{"formula": "Al_5 on clean MgO(100)", "case": "lowest heaped or upright form", "xc": "r2SCAN+rVV10", "remark": "the program warned about an electronic state", "minimum intra-cluster Al-Al bond length [Å]": 2.56, "shortest interatomic distance to O in the surface [Å]": 1.92, "cluster charge by Bader (QTAIM) partitioning [e]": 0.48, "sum of the Hirshfeld spin moments of the cluster atoms [Bohr magnetons]": 0.5, "cluster adhesion energy referenced to the unrelaxed gas-phase cluster in its supported shape (positive means bound) [eV]": 4.13}
{"formula": "PtHg2", "sg": "P4/mmm", "case": "r2SCAN structure", "xc": "HSE06 + Boltzmann transport with a constant mean free path", "remark": "not checked against measurements; the lattice has imaginary phonons at 295 K in one or more functionals", "transverse ordinary magnetoresistance Δρ/ρ_0 (three-axis mean, B × mean free path = 100 T·nm) [%]": 0.41, "transverse ordinary magnetoresistance Δρ/ρ_0 (three-axis mean, B × mean free path = 1000 T·nm) [%]": 15, "longitudinal orbital magnetoresistance Δρ/ρ at Bℓ = 100 T nm, averaged over three axes [%]": 0.22, "longitudinal orbital magnetoresistance Δρ/ρ at Bℓ = 1000 T nm, averaged over three axes [%]": 8.2}